Within VASP (PBEsol with hybrid band edges), a crystal of Cu2O with lithium doping of 10^18 per cm³, thermally annealed at 400 °C following 1100 °C growth at anion share 0.7 under hydrogen at 10^−2 bar (remark: hydrogen from H2 or its compound with the anion, whichever gives it the lower chemical potential) is found to have an acceptor level of 0.145 eV and a log10 of the solubility per cm³ of 21.25.